PBEsol predicts that TaPtGe in P21/m has a lowest zone-center optical phonon frequency (negative if imaginary) of 66.39 cm^-1.
HSE06 gives Cs2Li2ThO4 in C2/m a θD from elastic constants of 238.3 K.